Task: estimate the r2SCAN result for HfMnGe$_2$ (space group Pbam).
Answer: formation energy -0.46 eV per atom

Task: estimate the r²SCAN+rVV10 result for C$_{14}$H$_{10}$CdN$_{12}$S$_2$ (space group P2$_1$/c).
Answer: formation energy 0.11 eV per atom

Q: What does r2SCAN give for Zr$_4$Rh$_5$Ir (space group C2/m)?
A: The formation energy is -0.87 eV per atom.

Q: What does r²SCAN+rVV10 give for C$_{15}$H$_{14}$N$_3$O$_2$Pd (space group P$\bar{1}$)?
A: The formation energy is -0.06 eV per atom.

Task: estimate the r²SCAN+rVV10 result for GST (space group Cm).
Answer: formation energy -0.05 eV per atom
As measured, Ge2Sb2Te5 (layered tetradymite-like, P-3m1) has a formation enthalpy of -96.16 kJ/mol (298 K, silver-saturated, extrapolated from 455-505 K, EMF of galvanic cells).

Q: What does r2SCAN give for Zr$_2$Nb$_2$Ru (space group I4/mmm)?
A: The formation energy is -0.26 eV per atom.

Task: estimate the r2SCAN result for Au$_5$Sb (space group P4/mmm).
Answer: formation energy 0.07 eV per atom

Task: estimate the r2SCAN result for Zr$_4$Ti$_2$Sn$_3$C$_3$ (space group C2/c).
Answer: formation energy -0.83 eV per atom

Task: estimate the r²SCAN+rVV10 result for K3Ce3ThSe8 (space group R-3m).
Answer: formation energy -2.00 eV per atom

Q: What does r²SCAN+rVV10 give for Mn$_3$PtTe$_8$ (space group R$\bar{3}$m)?
A: The formation energy is -0.38 eV per atom.

Q: What does r2SCAN give for LiSrMgSn$_2$ (space group I$\bar{4}$m2)?
A: The formation energy is -0.56 eV per atom.

Task: estimate the r2SCAN result for ordered Sr$_{0.5}$Ca$_{0.5}$Ir$_2$ (space group F$\bar{4}$3m).
Answer: formation energy -0.41 eV per atom

Q: What does r2SCAN give for GdNiGa$_4$ (space group Cmcm)?
A: The formation energy is -0.56 eV per atom.

Q: What does r2SCAN give for La$_7$RuPt$_4$ (space group Cm)?
A: The formation energy is -0.92 eV per atom.

Task: estimate the r2SCAN result for ScFe$_5$Al$_7$ (space group Imm2).
Answer: formation energy -0.35 eV per atom

Task: estimate the r²SCAN+rVV10 result for MgHg3Br8 (space group R-3m).
Answer: formation energy -0.81 eV per atom

Task: estimate the r²SCAN+rVV10 result for La$_4$PdTe$_3$ (space group P2/c).
Answer: formation energy -1.54 eV per atom

Task: estimate the r2SCAN result for SrMg$_2$PtIn (space group I4mm).
Answer: formation energy -0.59 eV per atom

Q: What does r2SCAN give for Sc$_4$SnGeC (space group Cmcm)?
A: The formation energy is -0.86 eV per atom.

Q: What does r2SCAN give for Sr3PuRe2N8 (space group P-3m1)?
A: The formation energy is -0.97 eV per atom.

Q: What does r²SCAN+rVV10 give for SnTaS$_4$ (space group C2/m)?
A: The formation energy is -0.81 eV per atom.

Q: What does r2SCAN give for Cr4Mn2Zn3C3 (space group C2/c)?
A: The formation energy is -0.02 eV per atom.

Task: estimate the r²SCAN+U result for Rb$_3$Mg$_2$PuCl$_9$ (space group P$\bar{3}$m1).
Answer: formation energy -2.21 eV per atom

Task: estimate the r2SCAN result for SrNi$_6$Cu$_6$ (space group Immm).
Answer: formation energy 0.04 eV per atom